DFT results

LDA gives ordered Cd0.375Zn0.625O [No. 6] (remark: doubtful: it includes the strain energy of another functional's geometry) a formation enthalpy of -1.4 eV per atom. r²SCAN predicts that ordered RbTe0.5Se0.5S2 [No. 1] has a formation enthalpy of -0.6 eV per atom. MACE-MPA-0 (machine-learned potential) gives Ti4TaN4 [No. 87] a formation enthalpy of -1.6 eV per atom. HSE06 predicts that SrCo2Ga2 [P4/nmm] (remark: doubtful: it includes the strain energy of another functional's geometry) has a formation enthalpy of 0.1 eV per atom. PET-MAD-S 1.6 (machine-learned potential) predicts that Zr3InC [No. 12] has a formation enthalpy of -0.6 eV per atom. vdW-DF2 gives ordered Ba0.5Ca0.5AgAs [No. 164] a formation enthalpy of -0.8 eV per atom. r2SCAN+rVV10 gives PbAt2 [P63mc] a formation enthalpy of -0.8 eV per atom. PBEsol gives Ta2WMn [No. 123] a formation enthalpy of -0.1 eV per atom. optPBE-vdW predicts that Mo3GaB3 [Imm2] (remark: doubtful: it includes the strain energy of another functional's geometry) has a formation enthalpy of -0.2 eV per atom. LDA predicts that SrNbO3 [No. 167] (remark: doubtful: it includes the strain energy of another functional's geometry) has a formation enthalpy of -3.4 eV per atom. AM05 gives Y4BiTe3 [No. 65] (remark: doubtful: it includes the strain energy of another functional's geometry) a formation enthalpy of -1.2 eV per atom. SevenNet-0 (machine-learned potential) predicts that BaO4 [No. 15] (remark: doubtful: it relaxed to a cell whose proportions differ from the given one's by over 8%) has a formation enthalpy of -1.2 eV per atom. r2SCAN+rVV10 gives SrZnOTe [No. 36] (remark: doubtful: it includes the strain energy of another functional's geometry) a formation enthalpy of -1.8 eV per atom. vdW-DF3-opt1 gives barium triselenide [No. 63] (remark: doubtful: it includes the strain energy of another functional's geometry) a formation enthalpy of -1.0 eV per atom. LDA gives Ca2CdSbBr3 [No. 123] a formation enthalpy of -1.5 eV per atom. SevenNet-0 (machine-learned potential) gives CaIn2PbBr6 [No. 146] a formation enthalpy of -1.3 eV per atom. r²SCAN gives Sc3Sb2Te [No. 12] a formation enthalpy of -1.2 eV per atom. SG4 predicts that Ba5Mg4Ga [No. 123] (remark: doubtful: it includes the strain energy of another functional's geometry) has a formation enthalpy of -0.1 eV per atom. optPBE-vdW gives Ni7GaP2 [I4/mmm] (remark: doubtful: it includes the strain energy of another functional's geometry) a formation enthalpy of -0.4 eV per atom. r²SCAN predicts that Tl2WBr6 [No. 87] has a formation enthalpy of -0.8 eV per atom. mBEEF gives L12 DyAl3 a formation enthalpy of -0.4 eV per atom. MS-PBEl gives ZrRhCuIn [No. 216] (remark: doubtful: it includes the strain energy of another functional's geometry) a formation enthalpy of -0.5 eV per atom. r²SCAN gives ordered In0.2Al0.6Ga0.2Sb [No. 8] a formation enthalpy of -0.2 eV per atom. PET-MAD-S 1.6 (machine-learned potential) predicts that ordered Sr1.5Ca0.5ScAg4Ge3 [No. 42] has a formation enthalpy of -0.4 eV per atom.